Simulation summary

Calculations on O substituting for C (site 3 of 7) in V2Ta3Nb2C7 (R3m) (14.3% O) with HSE12s yield a density of states N(E) averaged over approximately EF ± 0.4 eV of 0.373 states/eV per atom.

Calculations on Cd_Ag in SrPtAgGa2 (Cmme) (1 in 6) with hybrid DFT (HSE06) yield a density of states N(E) averaged over approximately EF ± 0.4 eV of 0.443 states/eV per atom.

Calculations on Bi substituting for Hf (site 1 of 2) in TiHf2TaSe8 (P2/m) (1 in 4) with r2SCAN+D3(BJ) yield a density of states N(E) averaged over approximately EF ± 0.4 eV of 0.450 states/eV per atom.

Calculations on Sc3GaN (Pm-3m) with hybrid DFT (HSE06) yield a density of states N(E) averaged over approximately EF ± 0.4 eV of 0.365 states/eV per atom.

With optB88-vdW, we obtain for ScZr2Al3 (Imma) a density of states N(E) averaged over approximately EF ± 0.4 eV of 0.775 states/eV per atom.

With hybrid DFT (HSE06), we obtain for a neutral Ta-on-Ir antisite (site 1 of 2) in TaWIr6 (P4/mmm) (32-atom cell) a density of states N(E) averaged over approximately EF ± 0.4 eV of 0.322 states/eV per atom.

Calculations on YHfCu4 (P4/mmm) with WC yield a density of states N(E) averaged over approximately EF ± 0.4 eV of 0.414 states/eV per atom.

Calculations on La_Sr in SrPdSb (I41md) (1 in 10) with r2SCAN+D3(BJ) yield a density of states N(E) averaged over approximately EF ± 0.4 eV of 0.405 states/eV per atom.